Computed values

We ran PBE0-D3(BJ) on r2SCAN+rVV10 geometries on the reaction S-S + CH3OH → S-OCH3 + H-S of one molecule with one S-S bond in amorphous GeS2 (at one 2.06 Å bond picked for a low transition state, with the attacked S bonded to 1 S and 1 Ge, and the leaving S to 1 S and 1 Ge at an angle of 100° to the bond) (remark: a learned potential made the glass) and found that its calculated gap of the cell at Γ (before the molecule comes) is 2.79 eV, its calculated gap of the cell at Γ (with the molecule beside it, before it reacts) is 2.80 eV and its calculated gap of the cell at Γ (in the product) is 2.86 eV. We ran r2SCAN on an H atom (neighbours Ga at 1.69 Å (which has 3 O), In at 2.08 Å (5 O); nearest O at 2.53 and 2.65 Å) at an O vacancy holding one H (charge +1; as H on metal; the missing O was bonded to 2 In, 1 Ga and 1 Zn; nearest metals Ga at 1.6 Å, Zn at 2.1 Å, In at 2.4 Å, In at 2.5 Å and Ga at 3.2 Å) in a-InGaZnO (In:Ga:Zn = 4:1:1) (remark: such values missed their lab check, which had only other elements; a learned potential made the glass) and found that its quadrupole coupling C_Q of ²H is 0.042 MHz and its field-gradient asymmetry η is 0.67. We ran LDA on r2SCAN+rVV10 geometries on the 180° domain wall on (010) in polar orthorhombic (Pca21) HfO2 (with the tetragonal pattern reversed and the polar layers in register, which is locally Pbca, strained across the polar axis by +3% along a and 0% along b) (remark: not checked against measurements) and found that its wall energy is -13.8 mJ/m². We ran HSE06 ΔSCF on r2SCAN geometries on an In atom (neighbours O at 2.15, 2.20, 2.21, 2.21 and 2.45 Å; H at 1.83 Å; nearest metal In at 3.00 Å; 1.83 Å from the defect) at an O vacancy holding two H (charge 0; as two H on metals; the missing O was bonded to 1 In and 2 Ga; nearest metals Ga at 1.8 Å, In at 2.2 Å, Ga at 2.4 Å, Ga at 3.4 Å and Ga at 3.8 Å) in amorphous In-Ga-Zn oxide (In:Ga:Zn = 2:3:1) (remark: not checked against measurements; a learned potential made the glass) and found that its core-level In 3d binding-energy shift (relative to its element's mean in the defect-free film) is 0.12 eV. We ran r2SCAN ΔSCF on r2SCAN+rVV10 geometries on a C atom (in a molecule with no bond to the surface; bonded to 3 H and Si; one of 3 alike) of intact adsorbed SiMe3(OH) on α-cristobalite SiO2(101) with 4.9 single silanols per nm² (coverage 0.61 per nm²) (remark: not checked against measurements) and found that its core-level C 1s binding-energy shift (relative to C bonded to 3 H and Si in gaseous SiMe3(OH)) is 0.10 eV, its initial-state part of the C 1s shift (relative to C bonded to 3 H and Si in gaseous SiMe3(OH)) is 0.61 eV and its final-state (screening) part of the C 1s shift (relative to C bonded to 3 H and Si in gaseous SiMe3(OH)) is -0.51 eV. We ran r2SCAN+rVV10 on the reaction Zr* + 4 F* + 2 H2(g) → Zr vacancy + ZrH2F2(g) + 2 HF(g) at a top Zr atom (originally bonded to 6 F; already out on the surface, 6.4 Å from its lattice site) on fluorinated monoclinic ZrO2(-111), with 18.0 F per nm² (in a rebuilt form of the surface, 1.33 nm² cell) (remark: this method missed its lab check on which materials etch; the surface has many rebuilt forms, and lower ones may exist; the surface is metastable, as it has a lower form) and found that its overall reaction energy per atom removed is 7.16 eV. We ran LAK on r2SCAN geometries on boron-doped diamond (Fd-3m, 0.781% of C sites substituted, 1.4×10²¹ cm⁻³) (non-SOC calculation, ordered array of neutral impurities, host at its undoped r2SCAN lattice constants) (remark: the same calculation in HSE06 missed its lab check) and found that its calculated change in the band gap (undoped host with as many holes in jellium) is 0.014 eV, its optical effective mass (undoped host with as many holes in jellium) is 0.493 m_e and its unscreened plasma energy (undoped host with as many holes in jellium) is 1.97 eV. When an isolated 1.11 nm thick (001) slab of orthorhombic nickel monosilicide (space group Pnma) (conduction along [010] at 300 K, slab of 16 atomic layers cleaved to leave Si 0.59 Å above the underlying Ni plane on each face, ordered array of 5.9 Cl adatoms per nm² on the upper face) is calculated with r2SCAN (remark: not checked against measurements), the ballistic conductance per width (Fermi level shifted by -0.2 eV) is 7.63 G₀/nm, the ballistic conductance per width (Fermi level shifted by -0.1 eV) is 8.07 G₀/nm, the ballistic conductance per width (Fermi level shifted by +0.1 eV) is 7.83 G₀/nm and the ballistic conductance per width (Fermi level shifted by +0.2 eV) is 7.55 G₀/nm. We ran r2SCAN on a Ga atom (bonded to 4 O and 1 H; to 4 O without the defect; 1.65 Å from the defect) at interstitial H (charge -1; as H on metal; nearest metals Ga at 1.6 Å, Ga at 1.6 Å, Ga at 2.9 Å, Ga at 3.0 Å and Ga at 3.3 Å) in amorphous Ga-Zn oxide (Ga:Zn = 5:1) (remark: not checked against measurements; a learned potential made the glass; usually not the lowest form at this charge; without the cell's charged background, about 0.2 eV higher per unit of positive charge; with the core hole its sign may differ) and found that its initial-state Ga 1s binding-energy shift (relative to its element's mean in the defect-free film) is -0.01 eV and its initial-state Ga 1s binding-energy shift (relative to the same atom without the defect) is -0.28 eV. We ran r2SCAN on a Zn atom (neighbours O at 1.95, 1.96 and 2.02 Å; H at 1.62 Å; nearest metal Zn at 2.65 Å; 1.62 Å from the defect) at an O vacancy holding one H (charge -1; as H on metal; the missing O was bonded to 3 Zn; nearest metals Zn at 1.7 Å, Zn at 1.7 Å, Zn at 2.8 Å, Zn at 3.1 Å and In at 3.1 Å) in amorphous In-Zn oxide (In:Zn = 1:2) (remark: such values missed their lab check; a learned potential made the glass; it may ionize in a larger cell; metals trap two of the electrons, and in HSE06 such forms are almost never as stable as charge +1; includes a lasting rearrangement of the glass) and found that its quadrupole coupling C_Q of ⁶⁷Zn is 18.6 MHz and its field-gradient asymmetry η is 0.79. When the transformation of CH$_{3}$C(O)OOH plus SiH$_{2}$F(SiH$_{3}$) into CH$_{3}$COOH plus SiHF(OH)(SiH$_{3}$) under aqueous conditions (in pure water, 1 M undissociated molecules, continuum solvation only) is calculated with ωB97M-V/C-PCM//B3LYP-D4 (remark: checked against only a few measurements), the Gibbs energy of reaction at 25 °C is -437.4 kJ/mol. When a Ga atom (bonded to 4 O; 3.13 Å from the defect) at interstitial H (charge +1; as a hydroxyl; nearest metals Ga at 2.4 Å, Ga at 2.4 Å, Ga at 2.7 Å, In at 3.1 Å and Ga at 3.1 Å) in a-InGaZnO (In:Ga:Zn = 1:4:1) is calculated with LAK on r2SCAN geometries (remark: such values missed their lab check; a learned potential made the glass; the sign means little, as η is near 1), the quadrupole coupling C_Q of ⁷¹Ga is -12.2 MHz. We ran ωB97M-V/SMD//B3LYP-D4 on the aqueous cleavage of the Si-Si bond of SiH(OSiH3)(SiH3)-SiH3 (a cluster model of silicon's native oxide) by water (helped by NH3) (3 additional explicit water molecules, 1 M etchant, associative pathway, not the lowest path found) (remark: this method missed its lab check) and found that its Gibbs energy barrier at 25 °C (largest rise from the reactants or any minimum reached first) is 56.2 kJ/mol. We ran r2SCAN+rVV10 on r2SCAN geometries on an interstitial Rh atom in amorphous SiOC with 9% C and no H (charge state +1, averaged over cells) (remark: not checked against measurements; the glass is a bond-switching model; an electronic state is unsure) and found that its barrier to migrate 10 Å from its lowest site is 1.98 eV. When the third transition state for cleavage of the Hf–O bond in the HfO$_{2}$ cluster model Hf(OH)$_{3}$-OHf(OH)$_{3}$ by HF$_{2}$⁻ in aqueous solution (4 further explicit waters, etchant at 1 mol/L, a path on which the metal first binds the new group; at this point: Hf-O breaks) is calculated with ωB97M-V/SMD//B3LYP-D4, the Hf-O Wiberg bond order (bond to the leaving group) is 0.11, the intrinsic atomic orbital charge on the central Hf is 1.79 e and the intrinsic atomic orbital charge on the leaving O is -0.85 e. When the reaction SnCl2(g) → SnCl2* (addition to dangling bonds; the Sn atom bridges the two sites) at neighbouring atoms of two dimers in one row (bare Ge and bare Ge) on 2×1-reconstructed clean Ge(001) (periodic surface cell, 2.56 nm²) is calculated with rev-vdW-DF2//r2SCAN+rVV10 (remark: not checked against measurements; one of the step's bonds has already formed), the adsorption energy before reaction (negative if bound) is -1.81 eV. We ran r2SCAN+rVV10 on the reaction MoO2Cl2 → MoO2Cl* + Cl* (dissociative adsorption) on bare Ir(111) (1.02 nm² cell) (remark: this method missed its lab check on barriers; a higher saddle may lie on the way; the saddle covers only a later part of the step; the saddle covers only part of the step) and found that its reverse barrier is 0.21 eV. We ran TASK on r2SCAN geometries on S-substituted SiGe (F-43m, 3.12% S occupancy on the Ge site, 7.3×10²⁰ cm⁻³) (neutral dopants periodically arranged in the ordered alloy, cell fixed to the undoped r2SCAN one, site point group -43m, spin-orbit interaction omitted) (remark: not checked against measurements; another form is close in energy, and other methods may prefer it; its carriers are neither clearly free nor bound) and found that its energy of the conduction valley at L relative to the band edge (undoped host) is 0.541 eV. We ran LC-ωPBE-D3(BJ)/SMD//B3LYP-D4 on In–O bond cleavage in InF$_{2}$(H$_{2}$O)-OIn(OH)$_{2}$(H$_{2}$O) (a cluster model of In$_{2}$O$_{3}$) by HF together with H$_{3}$O⁺ in aqueous solution (pathway via initial coordination of the entering group to the metal, an alternative to the lowest one located, 3 additional explicit waters, preassembled etchant at 1 mol/L) (remark: this method missed its lab check; the metal has fewer neighbors than in many solids, so may react far more easily than its film; the metal may hold too few waters; ωB97M-V's barriers on metals are below measured ones; forms with a further bridge, which can be much lower, were left out) and found that its Gibbs energy barrier at 25 °C (largest rise from the reactants or any minimum reached first) is 50.0 kJ/mol. We ran ωB97M-V/SMD//B3LYP-D4 on H$_{3}$O⁺-mediated Si–N hydrolysis in the SiN_x cluster model Si(OH)$_{3}$-NHSiH$_{3}$ in aqueous acid (1 extra explicit H2O, 1 M etchant, associative mechanism) (remark: this method missed its lab check; with so few waters the separated reactants lie too high, so the etchant seems too reactive) and found that its electronic energy of the reactant complex relative to the separated reactants is -52.6 kJ/mol, its electronic energy of the first transition state relative to the separated reactants (Si-O forms) is -51.5 kJ/mol, its electronic energy of the intermediate relative to the separated reactants (adduct) is -62.2 kJ/mol, its electronic energy of the second transition state relative to the separated reactants (Si-N breaks and H transfer) is -22.9 kJ/mol and its electronic energy of the product complex relative to the separated reactants is -110.6 kJ/mol. When a regular N atom (as a self-trapping site) near the interface of SiO2 on Si3N4 (distance to interface 1 = 3.1 Å, in a-Si$_{3}$N$_{4}$, Si coordination number 3) is calculated with HSE06 (remark: one site in one model), the net spin moment (charge state -1) is 1 μB and the largest Hirshfeld spin of one atom, on Si (charge state -1) is 0.51 μB. When an H atom (of a hydroxyl; nearest O at 0.975 and 2.35 Å; its O has In at 2.30 Å (which has 6 O), In at 2.31 Å (6 O)) at interstitial H (charge -1; as a hydroxyl; nearest metals In at 2.7 Å, In at 2.8 Å, Zn at 2.9 Å, In at 3.2 Å and In at 3.3 Å) in amorphous In-Ga-Zn oxide (In:Ga:Zn = 10:1:1) is calculated with LAK on r2SCAN geometries (remark: such values missed their lab check, which had only other elements; a learned potential made the glass; it may ionize in a larger cell; metals trap two of the electrons, and in HSE06 such forms are almost never as stable as charge +1), the quadrupole coupling C_Q of ²H is 0.280 MHz and the field-gradient asymmetry η is 0.06. We ran HSE06 on an O vacancy near the interface of amorphous La2O3 on amorphous HfO2 (5.2 Å into the amorphous HfO2 from interface 2, at a site bonded to 3 Hf) (remark: one site in one model; a metastable level; the glass itself may hold the carrier; includes a wider rearrangement of the stack; not converged with the cell's size; a lower structure may be missing; this method missed its lab check) and found that its transition level above valence band of amorphous La2O3 (+2/+1) is 3.87 eV, its transition level below conduction band of amorphous La2O3 (+2/+1) is 0.85 eV, its transition level above valence band of amorphous HfO2 (+2/+1) is 4.62 eV and its transition level below conduction band of amorphous HfO2 (+2/+1) is 0.93 eV. We ran binary-encounter-Bethe (BEB) theory on G0W0 levels//ωB97X-D3(BJ) on gaseous WFCl2 (name: dichlorofluorotungsten) (remark: not checked against measurements) and found that its total electron-impact ionization cross section at 70 eV is 13.0 Å², its total electron-impact ionization cross section at 100 eV is 12.7 Å², its total electron-impact ionization cross section at 200 eV is 10.1 Å², its total electron-impact ionization cross section at 500 eV is 6.02 Å² and its total electron-impact ionization cross section at 1000 eV is 3.66 Å².